According to TM, a sheet of TaSeTe (P3m1) (1 ML) has a near-Fermi-level density of states (DOS, window half-width ≈ 0.2 eV) of 0.721 states/eV per atom.
At the TASK level, SrCu3 (R-3m) shows a near-Fermi-level density of states (DOS, window half-width ≈ 0.2 eV) of 0.307 states/eV per atom and an average Fermi velocity of 7.779 10⁵ m/s.